Calculated properties

MACE-MPA-0 (machine-learned potential) predicts that GaPSc2 (space group Cmcm) (under biaxial strain of +1% in the (001) plane, other dimensions fixed) has a strain energy E_s of 2.356 meV atom⁻¹ and an average in-plane stress (tensile positive) of 1.878 GPa.
r2SCAN gives O8ScV2Y (space group I-4) (remark: without LO-TO splitting) a highest phonon wavenumber at q = 0 (without LO–TO splitting) of 842 cm-1.
GFN1-xTB (tight binding) predicts that Ge2SiSn3 (space group Imm2) has a volume per atom of 27.8 Å3/atom.
PBEsol predicts that Ca4Se5Sr2Te (space group C2) (shear strain of +1.12% between the [100] and [010] directions) has a lowest optical phonon frequency at Γ (imaginary shown as negative) of 80.50 cm-1.